Simulation summary

[PBEsol] stishovite (silicon dioxide): Voigt–Reuss–Hill shear modulus = 207.5 GPa, aggregate Young's modulus Y (VRH) = 502.2 GPa, elastic tensor component C11 = 409.0 GPa, elastic tensor component C12 = 211.8 GPa, elastic tensor component C13 = 177.2 GPa [measured: shear modulus 220 GPa (stishovite), Young's modulus 536.16 GPa (stishovite, 298 K, isotropic aggregate average from single-crystal elastic constants), C11 453 GPa (stishovite (rutile structure), 298 K), C12 211 GPa (stishovite (rutile structure), 298 K), C13 203 GPa (stishovite (rutile structure), 298 K)]
[PET-OMat-S (machine-learned potential)] CoPdNi2Ge4 [Pm]: Voigt–Reuss–Hill shear modulus = 54.12 GPa, aggregate Young's modulus Y (VRH) = 143.6 GPa
[SevenNet-l3i5 (machine-learned potential)] RuCo2Si6 [P-3m1]: Voigt–Reuss–Hill shear modulus = 22.59 GPa, aggregate Young's modulus Y (VRH) = 64.84 GPa, elastic tensor component C11 = 187.9 GPa, elastic tensor component C12 = 144.7 GPa, elastic tensor component C13 = 152.5 GPa, elastic tensor component C33 = 228.5 GPa
[MACE-MPA-0+D3(BJ) (machine-learned potential)] Zn3S2Se [C222]: Voigt–Reuss–Hill shear modulus = 34.09 GPa, aggregate Young's modulus Y (VRH) = 89.13 GPa, isotropic Poisson ratio (VRH) = 0.307, longitudinal sound velocity vl (polycrystalline) = 4.934 km/s, polycrystalline shear wave velocity = 2.603 km/s, Debye temperature from elastic constants = 326.7 K
[SevenNet-l3i5 (machine-learned potential)] MgTiInC [P-6m2]: Voigt–Reuss–Hill shear modulus = 28.36 GPa, aggregate Young's modulus Y (VRH) = 75.02 GPa, elastic tensor component C11 = 153.5 GPa, elastic tensor component C12 = 60.77 GPa, elastic tensor component C13 = 30.30 GPa, elastic tensor component C33 = 105.2 GPa
[PBEsol] Mn2OSe [P-4m2]: Voigt–Reuss–Hill shear modulus = 25.70 GPa, aggregate Young's modulus Y (VRH) = 69.57 GPa, maximum site-projected spin moment = 3.250 μB
[SevenNet-l3i5 (machine-learned potential)] TaWC [P3m1]: Voigt–Reuss–Hill shear modulus = 77.76 GPa, aggregate Young's modulus Y (VRH) = 208.7 GPa, elastic tensor component C11 = 303.6 GPa, elastic tensor component C12 = 153.4 GPa, elastic tensor component C13 = 184.7 GPa, elastic tensor component C33 = 341.7 GPa
[PET-OMAD-S (machine-learned potential)] PtAgIr3 [R3m]: Voigt–Reuss–Hill shear modulus = 122.8 GPa, aggregate Young's modulus Y (VRH) = 319.8 GPa, elastic tensor component C11 = 502.1 GPa, elastic tensor component C12 = 191.4 GPa, elastic tensor component C13 = 154.9 GPa, elastic tensor component C33 = 432.6 GPa